{"formula": "Ni₂Co₆Ru", "sg": "Immm", "xc": "DFT (r2SCAN)", "remark": "doubtful: two programs disagree under PBEsol", "magnetic moment [μB per atom]": 1.47}
{"formula": "NiPd₂", "sg": "I4/mmm", "case": "spins antiparallel between neighbouring (001) planes", "xc": "hybrid DFT (HSE06)", "remark": "doubtful: the run may have ended in a false, metastable or unconverged electronic or spin state", "magnetic moment [μB per atom]": 0.00}
{"formula": "Al₂Co₄FeCr", "sg": "R3̄m", "xc": "DFT (PBEsol)", "magnetic moment [μB per atom]": 1.00}
{"formula": "AgMnF₆", "sg": "R3̄", "case": "constrained to the ReAgF₆ lattice", "xc": "DFT (r2SCAN)", "magnetic moment [μB per atom]": 0.38}
{"formula": "HNiOCl", "sg": "Cm", "case": "magnetic configuration: parallel", "xc": "hybrid DFT (HSE06)", "magnetic moment [μB per atom]": 0.50}
{"formula": "Pt₃Ni", "sg": "P4/nmm", "xc": "MS2", "magnetic moment [μB per atom]": 0.27}
{"formula": "Mo3S2Te4", "sg": "P3m1", "case": "on the lattice of Sn3S2Te4", "xc": "r²SCAN+rVV10", "magnetic moment [μB per atom]": 0.67}
{"formula": "NiBa₂As₂", "sg": "I4/mmm", "xc": "hybrid DFT (HSE06)", "magnetic moment [μB per atom]": 0.40}
{"formula": "Ni3In", "sg": "P63/mmc", "xc": "r²SCAN+rVV10", "magnetic moment [μB per atom]": 0.21}
{"formula": "MnS5F", "sg": "C2", "xc": "rev-vdW-DF2", "magnetic moment [μB per atom]": 0.50}
{"formula": "CoNi2Zn", "sg": "P4/mmm", "xc": "hybrid DFT (HSE06)", "magnetic moment [μB per atom]": 0.70}
{"formula": "CoRhCaP₂", "sg": "I4̄m2", "case": "+1.5% (100) biaxial strain", "xc": "DFT (PBEsol)", "magnetic moment [μB per atom]": 0.12}
{"formula": "In₄Al₈Fe₉", "sg": "P1", "case": "+2.25% (100) biaxial strain", "xc": "WC", "magnetic moment [μB per atom]": 0.75}
{"formula": "VPd5Te", "sg": "P4/mmm", "case": "+1.5% uniaxial strain along [001]", "xc": "OFR2", "magnetic moment [μB per atom]": 0.00}
{"formula": "Hg₅Cu₄Mn", "sg": "P4/mmm", "case": "-2.4% (001) biaxial strain", "xc": "DFT (r2SCAN)", "magnetic moment [μB per atom]": 0.41}
{"formula": "IrMnO₄", "sg": "Pmc2₁", "xc": "rVV10", "magnetic moment [μB per atom]": 0.36}